{"formula": "vitreous Y2Si2O7", "case": "reaction Y-O + HF → Y-F + H-O of one molecule with one Y-O bond, at one 2.41 Å bond picked for a low transition state, with the attacked Y bonded to 8 O, and the leaving O to 1 Si and 3 Y at angles of 96°, 101° and 151° to the bond, before the molecule comes", "xc": "r2SCAN+rVV10", "remark": "a learned potential made the glass", "Bader charge on the attacked Y atom [e]": 2.32, "Bader effective charge of the departing O atom [e]": -1.57}
{"formula": "amorphous Y2O3", "case": "reaction Y-O + HF → Y-F + H-O of one molecule with one Y-O bond, at one 2.21 Å bond picked as typical, with the attacked Y bonded to 6 O, and the leaving O to 4 Y at angles of 94°, 106° and 132° to the bond, in the product", "xc": "r2SCAN+rVV10", "remark": "a learned potential made the glass; other bonds change too; the molecule falls apart with no barrier; the attacked bond doesn't fully break", "Bader charge on the attacked Y atom [e]": 2.21, "Bader effective charge of the departing O atom [e]": -1.38, "q_Bader(F of the molecule) [e]": -0.85, "Bader charge on the transferred H atom [e]": 0.59}